{"compound": "TaNbFe2B2", "space_group": "Amm2", "system": "Cu substituting for Fe (next to 1 B, 4 Fe, 1 Nb and 4 Ta), 1 in 10", "method": "r²SCAN", "substitution energy [eV]": 0.6}
{"compound": "TaHf4Se10", "space_group": "P-1, No. 2", "system": "Ti atom occupying a Hf lattice site (TiHf) (site 1 of 2), on 1 of 8 sublattice sites", "method": "vdW-DF-cx", "remark": "doubtful: it includes the strain energy of another functional's geometry", "substitution energy [eV]": 0.6}
{"compound": "Y5SnSe4", "space_group": "I4/m", "system": "Te substituting for Se, 1 in 12", "method": "r2SCAN+SOC", "remark": "doubtful: it includes the strain energy of another functional's geometry", "substitution energy [eV]": 1.0}
{"compound": "NbTi4HfN6", "space_group": "P4mm, No. 99", "system": "Pb atom occupying a Hf lattice site (PbHf), on 1 of 4 sublattice sites", "method": "r²SCAN", "remark": "doubtful", "substitution energy [eV]": 6.8}
{"compound": "HgCu2SiS3Te", "space_group": "Cm, No. 8", "system": "Sb atom occupying a Si lattice site (SbSi), on 1 of 4 sublattice sites", "method": "MACE-MPA-0 (machine-learned potential)", "substitution energy [eV]": 1.3}
{"compound": "Ga3Zn4Ca2Si", "space_group": "P-4m2, No. 115", "system": "Ag atom occupying a Zn lattice site (AgZn) (site 3 of 3), on 1 of 12 sublattice sites", "method": "DFT-LDA", "remark": "doubtful: it includes the strain energy of another functional's geometry", "substitution energy [eV]": 0.1}
{"compound": "Pt2PdAl", "space_group": "P4/mbm", "system": "Ga substituting for Al, 1 in 8", "method": "r2SCAN+SOC", "substitution energy [eV]": 0.8}
{"compound": "ULiN2", "space_group": "I4_1/amd, No. 141", "system": "B atom occupying a N lattice site (BN), on 1 of 16 sublattice sites", "method": "r²SCAN", "remark": "doubtful: it includes the strain energy of another functional's geometry", "substitution energy [eV]": 4.7}
{"compound": "Al2GaIn4As7", "space_group": "Cm, No. 8", "system": "Si atom occupying an As lattice site (SiAs) (site 3 of 7), on 1 of 21 sublattice sites", "method": "PET-MAD-S 1.6 (machine-learned potential)", "substitution energy [eV]": 1.6}
{"compound": "ZnIr4Ca2Si3", "space_group": "P-4m2, No. 115", "system": "Al atom occupying a Si lattice site (AlSi) (4-fold site), on 1 of 9 sublattice sites", "method": "r2SCAN-L", "remark": "doubtful: it includes the strain energy of another functional's geometry", "substitution energy [eV]": -0.3}
{"compound": "ordered Mg0.75Hg0.25Se", "space_group": "Pmn2_1, No. 31", "system": "Au atom occupying a Hg lattice site (AuHg), on 1 of 4 sublattice sites", "method": "vdW-DF-cx", "remark": "doubtful: it includes the strain energy of another functional's geometry", "substitution energy [eV]": 2.1}
{"compound": "GaB2P3", "space_group": "P3m1, No. 156", "system": "Zn atom occupying a Ga lattice site (ZnGa) (site 1 of 2), on 1 of 8 sublattice sites", "method": "vdW-DF3-opt1", "remark": "doubtful: it includes the strain energy of another functional's geometry", "substitution energy [eV]": -0.2}
{"compound": "MoSi7C8", "space_group": "I-4m2", "system": "Ga substituting for Si (site 2 of 2), 1 in 14", "method": "GGA-PBEsol", "substitution energy [eV]": 0.8}
{"compound": "Ga2Sr3As4", "space_group": "C2/m, No. 12", "system": "Cd atom occupying a Ga lattice site (CdGa), on 1 of 6 sublattice sites", "method": "r²SCAN", "substitution energy [eV]": 0.4}
{"compound": "D019 Ti3In", "space_group": "P63/mmc", "system": "W substituting for Ti, 1 in 18", "method": "PET-OMat-S (machine-learned potential)", "substitution energy [eV]": 0.6}
{"compound": "Al5CoFe4", "space_group": "P4/mmm, No. 123", "system": "Au atom occupying a Co lattice site (AuCo), on 1 of 4 sublattice sites", "method": "PET-OMat-S (machine-learned potential)", "substitution energy [eV]": 0.6}
{"compound": "ordered Ge0.8Si0.2", "space_group": "Cm, No. 8", "system": "P atom occupying a Si lattice site (PSi) (site 2 of 2), on 1 of 6 sublattice sites", "method": "HSE", "substitution energy [eV]": 0.8}
{"compound": "ZnCoRh2Sc4", "space_group": "R-3m, No. 166", "system": "Cu atom occupying a Rh lattice site (CuRh), on 1 of 8 sublattice sites", "method": "HSE", "substitution energy [eV]": 1.7}
{"compound": "InZnScMg", "space_group": "F-43m, No. 216", "system": "Au atom occupying a Mg lattice site (AuMg), on 1 of 8 sublattice sites", "method": "HSE", "substitution energy [eV]": -0.2}
{"compound": "TiSTe", "space_group": "P2/m, No. 10", "system": "I atom occupying a Te lattice site (ITe), on 1 of 8 sublattice sites", "method": "revTPSS", "remark": "doubtful: it includes the strain energy of another functional's geometry", "substitution energy [eV]": -0.2}
{"compound": "Zn2HgS3", "space_group": "P2_1, No. 4", "system": "Ag atom occupying a Hg lattice site (AgHg), on 1 of 4 sublattice sites", "method": "BEEF-vdW", "remark": "doubtful: it includes the strain energy of another functional's geometry", "substitution energy [eV]": 0.5}
{"compound": "orthorhombic cadmium stannate", "system": "Li atom occupying a Cd lattice site (LiCd), on 1 of 8 sublattice sites", "method": "PET-OMat-S (machine-learned potential)", "substitution energy [eV]": -0.1}
{"compound": "WYC2", "space_group": "Pnma, No. 62", "system": "Si atom occupying a C lattice site (SiC) (next to 2 W), on 1 of 16 sublattice sites", "method": "HSE", "substitution energy [eV]": 2.2}
{"compound": "In6PAs2Sb3", "space_group": "P1, No. 1", "system": "Ga atom occupying an In lattice site (GaIn) (site 5 of 6), on 1 of 12 sublattice sites", "method": "DFT-LDA", "substitution energy [eV]": -0.2}
{"compound": "Ag3Au2Mg4", "space_group": "P-3m1, No. 164", "system": "Pd atom occupying an Ag lattice site (PdAg) (14-fold site), on 1 of 12 sublattice sites", "method": "r²SCAN", "substitution energy [eV]": -0.7}
{"compound": "ScAs (scandium arsenide)", "space_group": "P6_3/mmc, No. 194", "system": "Mg atom occupying a Sc lattice site (MgSc), on 1 of 16 sublattice sites", "method": "SG4", "substitution energy [eV]": 2.2}
{"compound": "BiCuAu5", "space_group": "P4/mmm, No. 123", "system": "Ag atom occupying a Cu lattice site (AgCu), on 1 of 4 sublattice sites", "method": "r2SCAN+rVV10", "substitution energy [eV]": -0.1}
{"compound": "half-Heusler HfIrSb", "space_group": "F-43m", "system": "Nb substituting for Hf, 1 in 16", "method": "BEEF-vdW", "remark": "doubtful: it includes the strain energy of another functional's geometry", "substitution energy [eV]": 2.0}
{"compound": "Al5As4Sb", "space_group": "Cm", "system": "Te substituting for As (site 2 of 4), 1 in 20", "method": "HSE", "remark": "doubtful: it includes the strain energy of another functional's geometry", "substitution energy [eV]": 1.4}
{"compound": "Cd6HgSe7", "space_group": "R3m", "system": "Zn substituting for Cd (site 4 of 6), 1 in 18", "method": "PET-OMAD-S (machine-learned potential)", "substitution energy [eV]": -0.1}
{"compound": "Ga4CoCa", "space_group": "P2_1/m, No. 11", "system": "Ir atom occupying a Co lattice site (IrCo), on 1 of 4 sublattice sites", "method": "WC", "remark": "doubtful: it includes the strain energy of another functional's geometry", "substitution energy [eV]": -0.6}
{"compound": "CsCuBr3 (cesium copper tribromide)", "space_group": "C222_1, No. 20", "system": "Ag atom occupying a Cu lattice site (AgCu), on 1 of 8 sublattice sites", "method": "MACE-MPA-0 (machine-learned potential)", "substitution energy [eV]": 0.0}